{"formula": "substitutional boron on the Si site at the NiSi2(111)/Si(111) interface, type-B orientation", "case": "incorporated dose: 1.95x10^14 at/cm2", "xc": "HSE06 hybrid DFT", "remark": "the Fermi level reaches a band edge; a lone dopant may differ; an idealized interface; the same calculation in r2SCAN failed its lab check", "n-type Schottky barrier ΦBn [eV]": 1.14, "valence-band Schottky barrier [eV]": 0.01}
{"formula": "a-AlTaO4 on InGaSb2", "xc": "r2SCAN meta-GGA", "remark": "a learned potential made the glass; this method failed its lab check", "density of the dielectric [g cm⁻³]": 5.260, "optical dielectric constant of the insulator": 3.216}